With HSE06 on r2SCAN geometries, we obtain for an O atom (bonded to 3 In and 1 Zn; 3.98 Å from the defect) at interstitial H (charge +1; as a hydroxyl; nearest metals Zn at 2.5 Å, Ga at 2.6 Å, In at 2.6 Å, Zn at 2.9 Å and In at 3.1 Å) in InGaZnO4 quenched into the amorphous state at 270 K ps⁻¹ (remark: such values missed their lab check; a learned potential made the glass) a quadrupole coupling C_Q of ¹⁷O of 2.82 MHz.